Calculated properties

| Crystal | System | Method | Upward displacement of the GeCl after 17.99 fs [Å] | Upward displacement of the GeCl after 34.51 fs [Å] | Upward displacement of the GeCl after 57.57 fs [Å] | Upward displacement of the GeCl after 85.19 fs [Å] | Upward displacement of the GeCl after 113.01 fs [Å] | Upward displacement of the GeCl after 148.78 fs [Å] |
|---|---|---|---|---|---|---|---|---|
| Si0.5Ge0.5(100)-(2×1), with one Cl on each dimer atom | recoil ejection of GeCl from the surface, kick 25° from the outward normal at a random open azimuth to the group GeCl as a whole, which has 2 Ge-Ge and 1 Ge-Si bonds to the surface and whose Ge lies 2.05 Å below the highest atom, 1.22 nm² cell at 0 K, one trajectory after a recoil of 7.157 eV | r2SCAN molecular dynamics | 0.570 | 1.02 | 1.53 | 2.04 | 2.51 | 3.04 |